InGaZnO4 (amorphous, quench rate = 270 K/ps), Zn atom (bonded to 5 O; 3.86 Å from the defect) at an O vacancy holding one H (charge +1; as H on metal; the missing O was bonded to 2 In and 2 Zn; nearest metals Zn at 1.8 Å, Zn at 1.8 Å, In at 2.6 Å, In at 2.7 Å and Ga at 2.8 Å) / r²SCAN (remark: such values missed their lab check; a learned potential made the glass) / electric quadrupole interaction constant C_Q(⁶⁷Zn) -17.7 MHz / EFG tensor asymmetry 0.89